Computed values

| formula | space group | theory | result |
|---|---|---|---|
| As2 Mg2 Na1 Rb1 | #99 | MACE-MPA-0 (machine-learned potential) | Voigt–Reuss–Hill shear modulus 7.91 GPa; E_VRH 21.11 GPa; C11 62.51 GPa; C12 10.10 GPa; C13 11.08 GPa; C33 22.27 GPa |
| Ag2Al2TeS3 | C2 | MACE-MPA-0 (machine-learned potential) | Voigt–Reuss–Hill shear modulus 16.10 GPa; E_VRH 43.45 GPa; Poisson's ratio ν_H in the Hill approximation 0.349; aggregate compressional wave velocity V_P 4.035 km/s; transverse elastic wave velocity in the polycrystal 1.942 km/s; Debye temperature Θ_D from the average sound velocity 225.4 K |
| Ca1 In2 Mg1 | #225 | SevenNet-0 (machine-learned potential) | Voigt–Reuss–Hill shear modulus 4.58 GPa; E_VRH 13.17 GPa; C11 38.27 GPa; C12 33.92 GPa; C44 7.50 GPa; Poisson's ratio ν_H in the Hill approximation 0.438 |
| Cu4 Mg1 Ti1 | #216 | SevenNet-l3i5 (machine-learned potential) | Voigt–Reuss–Hill shear modulus 45.36 GPa; E_VRH 120.7 GPa; C11 163.0 GPa; C12 96.37 GPa; C44 55.78 GPa; Poisson's ratio ν_H in the Hill approximation 0.330 |
| Ag1 Cu2 Ga1 O4 | #121 | SevenNet-0 (machine-learned potential) | Voigt–Reuss–Hill shear modulus 19.88 GPa; E_VRH 55.74 GPa; C11 186.5 GPa; C12 142.5 GPa; C13 101.0 GPa; C33 76.89 GPa |
| Ir1 Pd1 Si1 | #216 | PET-OMAD-S (machine-learned potential) | Voigt–Reuss–Hill shear modulus 79.85 GPa; E_VRH 213.7 GPa; C11 397.3 GPa; C12 131.4 GPa; C44 56.03 GPa; Poisson's ratio ν_H in the Hill approximation 0.338 |
| Cl4 Se1 W1 | #2 | rVV10 | Voigt–Reuss–Hill shear modulus 6.96 GPa; E_VRH 17.92 GPa; Poisson's ratio ν_H in the Hill approximation 0.287 |
| Ir1 Nb2 Ta1 | #131 | PET-MAD-S 1.6 (machine-learned potential) | Voigt–Reuss–Hill shear modulus 76.98 GPa; E_VRH 202.1 GPa; C11 313.0 GPa; C12 122.5 GPa; C13 111.9 GPa; C33 297.9 GPa |
| Hg5 S2 Se2 Te1 | #119 | PET-OMat-S (machine-learned potential) | Voigt–Reuss–Hill shear modulus 14.03 GPa; E_VRH 37.86 GPa; C11 66.58 GPa; C12 22.67 GPa; C13 37.15 GPa; C33 50.42 GPa |
| Hf1 N1 Zr2 | #71 | PET-MAD-S 1.6 (machine-learned potential) | Voigt–Reuss–Hill shear modulus 50.75 GPa; E_VRH 131.9 GPa; Poisson's ratio ν_H in the Hill approximation 0.299; aggregate compressional wave velocity V_P 4.546 km/s; transverse elastic wave velocity in the polycrystal 2.433 km/s; Debye temperature Θ_D from the average sound velocity 307.8 K |
| SnZnSeTe | Pm | GGA-PBEsol | Voigt–Reuss–Hill shear modulus 16.17 GPa; E_VRH 39.11 GPa; Poisson's ratio ν_H in the Hill approximation 0.210; aggregate compressional wave velocity V_P 2.761 km/s; transverse elastic wave velocity in the polycrystal 1.673 km/s; Debye temperature Θ_D from the average sound velocity 181.1 K |
| CsKGa2S4 | I422 | PET-OMAD-S (machine-learned potential) | Voigt–Reuss–Hill shear modulus 14.98 GPa; E_VRH 38.03 GPa; maximum zone-centre vibrational frequency of the computational cell 366.3 cm⁻¹; energy relative to the composition-weighted average of KGaS2 and CsGaS2 in their I4/mcm forms 8.181 meV/atom; Poisson's ratio ν_H in the Hill approximation 0.270; aggregate compressional wave velocity V_P 3.606 km/s |
| Al4 As1 P3 | #25 | PET-OMat-S (machine-learned potential) | Voigt–Reuss–Hill shear modulus 44.76 GPa; E_VRH 112.9 GPa; Poisson's ratio ν_H in the Hill approximation 0.262; hardness (Vickers, empirical estimate) 6.759 GPa; aggregate compressional wave velocity V_P 7.215 km/s; transverse elastic wave velocity in the polycrystal 4.101 km/s |
| Al4 As3 In2 P1 Sb2 | #5 | PET-MAD-S 1.6 (machine-learned potential) | Voigt–Reuss–Hill shear modulus 30.71 GPa; E_VRH 78.67 GPa; maximum zone-centre vibrational frequency of the computational cell 374.3 cm⁻¹; energy relative to the composition-weighted average of InAl2P2Sb and InAl2As2Sb in their Imm2 forms -0.044 meV/atom; Poisson's ratio ν_H in the Hill approximation 0.281; hardness (Vickers, empirical estimate) 4.638 GPa |
| Cd7ZnSe8 | P3m1 | Stillinger-Weber (force field) | Voigt–Reuss–Hill shear modulus 30.63 GPa; E_VRH 77.54 GPa; C11 101.0 GPa; C12 36.22 GPa; C13 30.83 GPa; C33 98.81 GPa |
| Ca3 Mg1 Se4 | #221 | PET-OMAD-S (machine-learned potential) | Voigt–Reuss–Hill shear modulus 34.28 GPa; E_VRH 84.84 GPa; maximum zone-centre vibrational frequency of the computational cell 216.1 cm⁻¹; energy relative to the composition-weighted average of MgSe and CaSe in their Fm-3m forms 36.26 meV/atom; Poisson's ratio ν_H in the Hill approximation 0.237; aggregate compressional wave velocity V_P 5.014 km/s |
| LiCuIn2Te3Se | Cm | GGA-PBEsol | Voigt–Reuss–Hill shear modulus 16.00 GPa; E_VRH 42.29 GPa; maximum zone-centre vibrational frequency of the computational cell 362.9 cm⁻¹; energy relative to the composition-weighted average of LiCuIn2Te4 and LiCuIn2Se4 in their I-42m forms 5.344 meV/atom; Poisson's ratio ν_H in the Hill approximation 0.322; aggregate compressional wave velocity V_P 3.350 km/s |
| Ge2 S4 Se6 Sn3 | #156 | rVV10 | Voigt–Reuss–Hill shear modulus 14.62 GPa; E_VRH 38.58 GPa; C11 91.08 GPa; C12 29.60 GPa; C13 24.41 GPa; C33 31.09 GPa |
| Mo1 Nb1 Pt6 | #187 | PET-OMat-S (machine-learned potential) | Voigt–Reuss–Hill shear modulus 91.23 GPa; E_VRH 243.5 GPa; maximum zone-centre vibrational frequency of the computational cell 184.7 cm⁻¹; energy relative to the composition-weighted average of MoPt3 and NbPt3 in their P63/mmc forms 3.547 meV/atom; Poisson's ratio ν_H in the Hill approximation 0.334; aggregate compressional wave velocity V_P 4.523 km/s |
| Ag1 Ge1 V1 | #129 | SevenNet-l3i5 (machine-learned potential) | Voigt–Reuss–Hill shear modulus 19.80 GPa; E_VRH 56.12 GPa; C11 123.5 GPa; C12 112.5 GPa; C13 85.27 GPa; C33 219.2 GPa |
| MgAgGaTe3 | Cm | PET-MAD-S 1.6 (machine-learned potential) | Voigt–Reuss–Hill shear modulus 14.65 GPa; E_VRH 39.30 GPa; Poisson's ratio ν_H in the Hill approximation 0.341; aggregate compressional wave velocity V_P 3.454 km/s; transverse elastic wave velocity in the polycrystal 1.696 km/s; Debye temperature Θ_D from the average sound velocity 179.0 K |
| Ga1 In3 Sb4 | #215 | BEEF-vdW | Voigt–Reuss–Hill shear modulus 19.32 GPa; E_VRH 48.98 GPa; C11 52.95 GPa; C12 26.29 GPa; C44 24.77 GPa; Poisson's ratio ν_H in the Hill approximation 0.268 |
| B1 Ga3 P4 | #115 | PET-OMAD-S (machine-learned potential) | Voigt–Reuss–Hill shear modulus 56.97 GPa; E_VRH 142.9 GPa; C11 177.2 GPa; C12 42.00 GPa; C13 67.85 GPa; C33 163.9 GPa |
| I4 In1 Na1 Rb2 | #10 | PET-MAD-S 1.6 (machine-learned potential) | Voigt–Reuss–Hill shear modulus 6.84 GPa; E_VRH 17.46 GPa; Poisson's ratio ν_H in the Hill approximation 0.277; aggregate compressional wave velocity V_P 2.383 km/s; transverse elastic wave velocity in the polycrystal 1.324 km/s; Debye temperature Θ_D from the average sound velocity 124.9 K |
| F4 H2 Hg1 | #12 | optB88-vdW | Voigt–Reuss–Hill shear modulus 13.24 GPa; E_VRH 35.51 GPa; Poisson's ratio ν_H in the Hill approximation 0.341 |
| Ca1 O6 Zn5 | #21 | rigid-ion Morse (force field) | Voigt–Reuss–Hill shear modulus 24.45 GPa; E_VRH 69.05 GPa; Poisson's ratio ν_H in the Hill approximation 0.412; aggregate compressional wave velocity V_P 5.667 km/s; transverse elastic wave velocity in the polycrystal 2.190 km/s; Debye temperature Θ_D from the average sound velocity 318.0 K |
| Ga1 Pd1 Ru1 Zn1 | #47 | PET-OMAD-S (machine-learned potential) | Voigt–Reuss–Hill shear modulus 77.20 GPa; E_VRH 202.2 GPa; Poisson's ratio ν_H in the Hill approximation 0.310; aggregate compressional wave velocity V_P 5.155 km/s; transverse elastic wave velocity in the polycrystal 2.707 km/s; Debye temperature Θ_D from the average sound velocity 378.5 K |
| Br1 Cl1 Lu1 S2 Sc1 | #25 | SevenNet-l3i5+D3(BJ) (machine-learned potential) | Voigt–Reuss–Hill shear modulus 19.38 GPa; E_VRH 47.89 GPa; Poisson's ratio ν_H in the Hill approximation 0.235 |
| As1 Ba1 Cs1 | #129 | PET-OMAD-S (machine-learned potential) | Voigt–Reuss–Hill shear modulus 3.73 GPa; E_VRH 10.28 GPa; C11 25.97 GPa; C12 2.45 GPa; C13 11.60 GPa; C33 24.41 GPa |
| Ca1 K2 O4 Pb1 | #10 | SevenNet-l3i5 (machine-learned potential) | Voigt–Reuss–Hill shear modulus 37.77 GPa; E_VRH 95.05 GPa; Poisson's ratio ν_H in the Hill approximation 0.258; aggregate compressional wave velocity V_P 4.843 km/s; transverse elastic wave velocity in the polycrystal 2.765 km/s; Debye temperature Θ_D from the average sound velocity 360.3 K |
| Li2CaI4 | Cmmm | PET-OMAD-S+D3(BJ) (machine-learned potential) | Voigt–Reuss–Hill shear modulus 12.49 GPa; E_VRH 31.56 GPa; Poisson's ratio ν_H in the Hill approximation 0.264; aggregate compressional wave velocity V_P 2.907 km/s; transverse elastic wave velocity in the polycrystal 1.646 km/s; Debye temperature Θ_D from the average sound velocity 177.6 K |
| Mg1 Pt3 | #65 | PET-OMat-S (machine-learned potential) | Voigt–Reuss–Hill shear modulus 63.53 GPa; E_VRH 170.3 GPa; Poisson's ratio ν_H in the Hill approximation 0.341; aggregate compressional wave velocity V_P 4.028 km/s; transverse elastic wave velocity in the polycrystal 1.980 km/s; Debye temperature Θ_D from the average sound velocity 264.8 K |